Computed values

* BaAuGa₂Si [I4mm]: DFT-PBEsol DOS within ~0.2 eV of E_F 0.427 states/eV per atom, Voigt–Reuss–Hill shear modulus 30.15 GPa, Young's modulus (Voigt–Reuss–Hill average) 79.28 GPa, stiffness matrix element C11 92.17 GPa, stiffness matrix element C12 64.65 GPa, stiffness matrix element C13 55.68 GPa
* rocksalt indium arsenide [Fm-3m], -1.5% strain applied along the [110] axis: HISS DOS within ~0.2 eV of E_F 0.446 states/eV per atom, Fermi-surface average of v_F 9.007 10⁵ m/s, E_strained − E_unstrained 1.331 meV per atom, uniaxial stress (tension positive) -1.339 GPa
* TiRh₇ [Fm-3m], ε_biax = +1% in the (001) plane: HSEsol DOS within ~0.2 eV of E_F 0.804 states/eV per atom, E_strained − E_unstrained 3.941 meV per atom, avg. in-plane stress (+ = tension) 4.609 GPa
* BaPtZn [P6₃/mmc]: hybrid DFT (HSE06) (remark: doubtful) DOS within ~0.2 eV of E_F 0.346 states/eV per atom
* TiMo5Sb2 [P-4m2]: hybrid DFT (HSE06) DOS within ~0.2 eV of E_F 0.414 states/eV per atom
* LaCu₂Al₃ [P6/mmm]: DFT (LDA) DOS within ~0.2 eV of E_F 0.303 states/eV per atom
* Mg6IrCu2 [P-3m1]: LAK DOS within ~0.2 eV of E_F 0.357 states/eV per atom
* Pt2CuIn [Cmmm]: hybrid DFT (HSE06) DOS within ~0.2 eV of E_F 0.223 states/eV per atom, Fermi-surface average of v_F 10.62 10⁵ m/s
* TaIrPtNi [Pmmm]: rMS-RPBEl DOS within ~0.2 eV of E_F 0.279 states/eV per atom, Fermi-surface average of v_F 3.769 10⁵ m/s
* Sc4Au3In [R-3m], at 4.5 GPa: hybrid DFT (HSE06) DOS within ~0.2 eV of E_F 0.480 states/eV per atom
* Sn₂Cd₃S₂Te₃ [C2/m], in the Sn₂Ge₃S₂Te₃ lattice: hybrid DFT (HSE06) DOS within ~0.2 eV of E_F 0.061 states/eV per atom
* AlZn3 [R-3m], +1.5% biaxial strain in the (0001) plane: DFT (r2SCAN) DOS within ~0.2 eV of E_F 0.273 states/eV per atom, Fermi-surface average of v_F 14.35 10⁵ m/s